First-principles data

* Ni₂BiTe in P6̄m2: DFT (r2SCAN) shear modulus 41.6 GPa, Young's modulus 110 GPa, Poisson ratio 0.33, density 10.1 g/cm³, hydrostatic bulk modulus 105 GPa, universal anisotropy index 0.00
* SrAg₂SiSe₂S₂ in C2: DFT (r2SCAN) shear modulus 16.7 GPa, Young's modulus 44.5 GPa, Poisson ratio 0.33, density 4.87 g/cm³, hydrostatic bulk modulus 41.7 GPa, universal anisotropy index 0.73
* Ca₃W₂N₆ in I4/mmm: DFT (r2SCAN) shear modulus 64.3 GPa, Young's modulus 169 GPa, Poisson ratio 0.32, density 6.39 g/cm³, hydrostatic bulk modulus 149 GPa, universal anisotropy index 1.3
* ScRhCuSi₂ in I4̄m2: DFT (r2SCAN) shear modulus 58.2 GPa, Young's modulus 155 GPa, Poisson ratio 0.33, density 5.94 g/cm³, hydrostatic bulk modulus 148 GPa, universal anisotropy index 0.21